DFT results

With GGA-PBEsol, we obtain for Li3 Sb1 (No. 225) ((111) in-plane biaxial strain of +2.4%, no out-of-plane cell relaxation) a conduction-band effective mass of 0.36 m₀.

Calculations on 3C-SiC (+1% (111) biaxial strain) with Tersoff (force field) yield a wavenumber of the lowest-lying optical phonon at the Brillouin zone centre (negative if imaginary) of 961.1 cm^-1.